| Formula | Symmetry | System | Method | ΔE_sub [eV] |
|---|---|---|---|---|
| ScPdGa4 | P21/m | Cd-on-Ga substitution (Cd_{Ga}) (10-fold site), 1 out of 16 | PBEsol | 0.5 |